InAl4P5 (No. 82)
functional: r²SCANh
formation energy: -0.69 eV atom⁻¹